DFT results

crystal; space group; system; theory; result
NbSi5C6; P3m1; -; PET-OMat-S (machine-learned potential); "c44 67.01 GPa; ν (Hill average) 0.258; polycrystalline longitudinal elastic wave velocity vl 9.639 km s⁻¹; transverse wave speed cT in a polycrystalline solid 5.505 km s⁻¹; Debye temperature (elastic) 815.8 K"
SnAg2Au3; C2/m; +1.2% biaxial strain in the (001) plane; LDA; calculated bandgap 0.00 eV